First-principles data

With r²SCAN+U, we obtain for rutile VO2 [P42/mnm] (remark: the magnetic order is undecided) a maximum atomic magnetic moment μ$_{max}$ of 0.82 Bohr magnetons, a μ$_{0M}$ of 0.39 T and an energy change from FM to the most stable non-FM ordering of 0.0 meV per magnetic atom.
With DFT-HSE06, we obtain for BaBe$_2$(BO$_3$)F$_3$ [P6$_3$] a computed electronic band gap of 8.34 eV.
Calculations on Y$_2$Mn$_2$O$_5$ [C2/m] with r²SCAN+U yield a net spin moment of 0.00 μ_B/atom.
With r²SCAN+U, we obtain for CuFeGa$_4$O$_8$ [P$\bar{1}$] a bulk modulus B$_0$ of 188 GPa.